PET-OMat-S (machine-learned potential) gives Cu3AuZn intermetallic [C2/c] (remark: without LO-TO splitting) a top optical phonon of 214 cm-1.

MACE-MPA-0 (machine-learned potential) predicts that the scandium chromium oxide ScCrO4 [Cmcm] (remark: without LO-TO splitting) has a top optical phonon of 821 cm-1.